{"formula": "NiFeSi", "sg": "No. 194", "xc": "HSE", "calculated band gap [eV]": 0.00}
{"formula": "NbZrHf2S8", "sg": "No. 156", "case": "+1.6% uniaxial strain along [1-100]", "xc": "r2SCAN+D3(BJ)", "volume [Å³/atom]": 21.8}
{"formula": "Cu4CaAs2", "sg": "No. 136", "case": "on the lattice of CaCu4P2", "xc": "r²SCAN", "mean distance to the nearest neighbour [Å]": 2.465, "mean distance from the As site to its 6 nearest neighbours [Å]": 2.404}
{"formula": "C2N4O4Se3", "sg": "No. 15", "xc": "r2SCAN+D4", "mean electron effective mass [m_e]": 2.12}
{"formula": "Ga5NPAs3", "sg": "Cm", "xc": "r²SCAN", "volume [Å³/atom]": 19.6}
{"formula": "MgSiCl6", "sg": "No. 148", "xc": "r2SCAN-L", "hole mass (harmonic mean over directions) [m_e]": 1.115}
{"formula": "CrNi3Se2S2", "sg": "Cmm2", "xc": "MS1", "density of states within about 0.2 eV of the Fermi level [states/eV per atom]": 0.941}
{"formula": "PtAgB", "sg": "No. 164", "xc": "GGA-PBEsol", "calculated band gap [eV]": 0.00}
{"formula": "MoSe2", "sg": "No. 187", "xc": "rev-vdW-DF2", "hole mass (harmonic mean over directions) [m_e]": 1.335, "median energy of the optical transitions [eV]": 3.555, "lab value": "MoSe2 (phase not stated): hole mass = 0.67 m_e (monolayer, spin-resolved, lighter of two spin-split valence bands)"}
{"formula": "Ni3TaSi2", "sg": "No. 12", "xc": "r²SCAN", "density of states within about 0.4 eV of the Fermi level [states/eV per atom]": 0.551}
{"formula": "AlB2-type YSi2", "case": "-1% uniaxial strain along [0001]", "xc": "mBEEF", "calculated band gap [eV]": 0.00, "lab value": "unstrained YSi2 (phase not stated): band gap = 0 eV (metallic, no gap)"}
{"formula": "Ta2Mn3Au", "sg": "P63/mmc", "xc": "r²SCAN", "formation energy [eV/atom]": 0.11}
{"formula": "SnHf4S7Se3", "sg": "No. 156", "case": "+1.6% uniaxial strain along [11-20]", "xc": "PET-OMat-S+D3(BJ) (machine-learned potential)", "energy relative to the unstrained cell [meV/atom]": 2.145, "uniaxial stress, positive in tension [GPa]": 1.882}
{"formula": "Ge6Se5Te", "sg": "No. 12", "case": "-1% uniaxial strain along [010]", "xc": "r²SCAN", "longest distance from Ge to its first shell of neighbours [Å]": 3.173, "mean transverse strain [%]": 0.355}
{"formula": "InCu7", "sg": "No. 225", "xc": "rVV10", "density of states within about 0.2 eV of the Fermi level [states/eV per atom]": 0.236}
{"formula": "Al2In4P3As3", "sg": "No. 156", "xc": "r²SCAN", "hole mass (harmonic mean over directions) [m_e]": 0.181, "shear modulus (Hill average) [GPa]": 35.50, "Young's modulus (Hill average) [GPa]": 90.82, "elastic constant C11 [GPa]": 122.5, "elastic constant C12 [GPa]": 44.54}
{"formula": "rhombohedral BiBaO3", "xc": "MACE-MPA-0 (machine-learned potential)", "energy relative to the C2/m structure [meV/atom]": -0.27}
{"formula": "HgPbS2", "sg": "No. 156", "case": "on the lattice of SnHgS2", "xc": "GGA-PBEsol", "mean Fermi velocity [10⁵ m/s]": 2.827}
{"formula": "rhombohedral KNbO3", "sg": "R3m", "case": "-4.5% biaxial strain in the (11-20) plane, other dimensions held", "xc": "r2SCAN+D3(BJ)", "mean electron effective mass [m_e]": 0.42}
{"formula": "Au3Co3Mn2", "sg": "No. 47", "xc": "GGA-PBEsol", "density [g/cm³]": 13.51, "mean distance to the nearest neighbour [Å]": 2.610, "lattice constant a [Å]": 3.789, "lattice constant b [Å]": 3.794, "lattice constant c [Å]": 7.503, "mean distance from the Co site to its 12 nearest neighbours [Å]": 2.656}
{"formula": "AuCs2Sb", "sg": "No. 63", "xc": "GW (G₀W₀@PBEsol)", "calculated smallest direct gap [eV]": 1.955}
{"formula": "Nb4GaS8", "sg": "F-43m", "xc": "GGA-PBEsol", "formation energy [eV/atom]": -1.10}
{"formula": "Bi2Ca5OSe", "sg": "No. 123", "xc": "MACE-MPA-0 (machine-learned potential)", "volume [Å³/atom]": 27.9}
{"formula": "graphite (C)", "sg": "No. 194", "case": "+1.5% shear strain between [11-20] and [0001]", "xc": "r2SCAN+rVV10", "energy relative to the unstrained cell [meV/atom]": 0.032, "shear stress [GPa]": 0.078}